First-principles data

a freestanding HfO2 membrane with (001) faces and 6 cation layers, derived from the monoclinic P21/c polymorph (after adsorption of 1 NH3 per 26 Å² on each of the two surfaces) was studied in one-shot HSE06 on r2SCAN+rVV10 orbitals and geometries (remark: not checked against measurements; sensitive to the arrangement of H), where its ionization energy shift with respect to the bare film (referenced to the bulk band edge, average of both faces) equals -1.35 eV.
Within HSE06 hybrid DFT, C on Se's site in free-standing monolayer 2H-MoSe2 (remark: such values missed their lab check) is found to have a charge-state transition level (0/+) referenced to the VBM of -0.22 eV, a donor ionization energy (0/+) of 2.20 eV, a (+1/0) transition level referenced to vacuum of -5.94 eV, an acceptor ionization energy (-/0) of 1.38 eV, a charge-state transition level (-/0) under the CBM of 0.59 eV and a (0/-1) transition level referenced to vacuum of -4.34 eV.
a regular Ga atom (as a self-trapping site) near the interface of amorphous SiO2 on amorphous InGaZnO4 (model 2) (4.2 Å into the amorphous InGaZnO4 from interface 1, at a site bonded to 4 O, Fermi level at the VBM of amorphous InGaZnO4) was studied in HISS (remark: one site in one model; not checked against measurements), where its energy to form charge state 0 from the neutral as-built site equals 0.00 eV.
Within ωB97M-V//ωB97X-D3(BJ), the gas-phase dissociation MoMeCl⁻ → MoMe + Cl⁻ (remark: not checked against measurements) is found to have a reaction energy for dissociation at 0 K of 1.99 eV.